Simulation summary

crystal & symmetry & functional & remark & maximum on-site magnetic moment [Bohr magnetons] & volume magnetization μ$_{0M}$ [T] & energy of the lowest non-ferromagnetic order relative to the ferromagnetic state [meV per magnetic atom] \\
\hline
MgVF$_{6}$ & P-1, #2 & r²SCAN+U & the magnetic order is undecided & 0.79 & 0.12 & 0.0 \\
PbFeO$_{2}$F & Imma, #74 & r2SCAN & - & 3.83 & 0.00 & -246 \\